crystal; symmetry; case; method; remark; result
Cu; Fm-3m; adsorbed atomic Se on the (111) surface, unreconstructed, with the A step (close-packed, with a square microfacet), on the vicinal (557) surface with terraces 12.4 Å wide, one Se per 7.6 Å of step; r2SCAN+rVV10 on rescaled PBEsol geometries; not checked against measurements; "step binding energy (most stable step site vs. most stable terrace site, positive if the step is favored) 0.52 eV; shift in step-edge energy per unit length for terrace-to-step transfer of selenium -69 meV/Å; log10 of the step-to-terrace site occupancy ratio (most stable site of each, dilute Boltzmann estimate at 25 °C) 8.9; log10 of the step-to-terrace site occupancy ratio (most stable site of each, dilute Boltzmann estimate at 200 °C) 5.6; log10 of the step-to-terrace site occupancy ratio (most stable site of each, dilute Boltzmann estimate at 400 °C) 3.9"
Ni; Fm-3m; adsorbed atomic S on the (111) surface, unreconstructed, with the B step (close-packed, with a triangular microfacet), on the vicinal (332) surface with terraces 11.3 Å wide, one S per 7.3 Å of step; GGA-PBEsol; not checked against measurements; "step binding energy (most stable step site vs. most stable terrace site, positive if the step is favored) 0.46 eV; shift in step-edge energy per unit length for terrace-to-step transfer of sulfur -62 meV/Å; log10 of the step-to-terrace site occupancy ratio (most stable site of each, dilute Boltzmann estimate at 25 °C) 7.7; log10 of the step-to-terrace site occupancy ratio (most stable site of each, dilute Boltzmann estimate at 200 °C) 4.8; log10 of the step-to-terrace site occupancy ratio (most stable site of each, dilute Boltzmann estimate at 400 °C) 3.4"